Formula, Space group, System, Functional, Remark, Result, measured
W₅Mo₂C₇, Cm, "neutral carbon monovacancy (V_C) (site 6 of 7), 42-atom cell, from the pure elements", r²SCAN+D3(BJ), doubtful: it includes the strain energy of another functional's geometry, E_form 2.53 eV, -
NbNiAl₂(100) surface, I4̄m2, 9.4 Å film, MACE-MPA-0 (machine-learned potential), -, E_surf 1.77 J/m2, -
CaMg₂Bi₂(0001) surface, P3̄m1, 22.8 Å film, r²SCAN, -, ionisation energy 3.85 eV, -
β-Si₃N₄(0001) surface, -, 4.4 Å film, LDA, doubtful: it includes the strain energy of another functional's geometry, E_surf 3.26 J/m2, Si3N4 (phase not stated): mean surface energy 1.8 J/m² (clean powder surface)
PbBi(110) surface, P4/mmm, 7.5 Å film, PBE, -, mean nearest-neighbor separation 3.438 Å; film thickness (nucleus to nucleus) 4.828 Å; closest atom–atom distance 3.404 Å, -
Ti₃Co₃Si₂Ge, P6̄, -, PBE, -, total magnetic moment per atom 0.05 μB/atom, -
InGaScAlO₆, Cm, -, PBEsol, -, bulk elastic modulus 151 GPa, -
Ge2RhVTe6, -, sheet, PBE, doubtful, DOS within ~0.4 eV of E_F 0.381 states/eV per atom; DOS spin polarization near E_F 76.90 %, -
GeAsSe, -, "indium substitutional on germanium (In_Ge) (site 2 of 2) in a sheet, 1 in 8", r²SCAN+D3(BJ), doubtful, theoretical highest occupied to lowest unoccupied eigenvalue gap 0.123 eV, -
BaCuCoAs₂(100) surface, I4̄m2, 8.3 Å film, PBE, -, work function 3.68 eV, -
rock-salt PbTe, -, "iodine substitutional on tellurium (I_Te), 1 in 16", r²SCAN, -, lattice constant a 6.557 Å; average distance from the dopant site to its 6 nearest neighbors 3.408 Å; volume change per atom 1.029 %, -
SnSi₅(112̄0) surface, P3m1, "4.0 Å film, hydrogen-capped", HSE06, -, theoretical bandgap 2.80 eV, -
IrInBi(110) surface, F4̄3m, 11.4 Å film, PBEsol, -, work function 4.38 eV, -
AgCuAl, Imm2, -, PET-MAD-S 1.6 (machine-learned potential), doubtful, bulk elastic modulus 108 GPa, -
ordered Sc₀.₅Ga₀.₅N(112̄0) surface, P3m1, 6.7 Å film, HSE06, -, ionisation energy 5.06 eV, -
InGaAlSb₃, Cm, "neutral antimony self-interstitial (Sbᵢ), 36-atom cell", PBEsol, -, maximum host-atom displacement 1.453 Å, -